First-principles data

## wurtzite GaN [P63mc], Mg on Ga's site next to Mn on Ga's site, charge +1, spin 1, about Cs symmetry, nucleus: Ga with 4 N at 1.93 to 2.05 Å, 3.19 Å from the atom with the most spin
r2SCAN on HSE06 geometries results
remark: the isotropic part lacks core polarization; in a test radical the isotropic part was over 25% off the all-electron value
isotropic ⁶⁹Ga hyperfine coupling a: 27.2 MHz
axial ⁶⁹Ga hyperfine coupling b (A∥ = a + 2b): 1.80 MHz